DFT results

At the HISS level, the (112̄0) hexagonal Ta₂WMoP₄ surface [No. 187] (8.1 Å thick) shows a density of states N(E) averaged over approximately E_F ± 0.2 eV of 0.525 states/eV per atom. According to MS0, a neutral Cl-on-Br antisite defect (1-fold site) in tetragonal Rb₂ZrClBr₅ [No. 107] (36 atoms/cell) has a calculated largest spacing between adjacent energy levels near the Fermi level of 3.213 eV and a calculated energy separation between the highest filled and lowest empty states of 3.213 eV.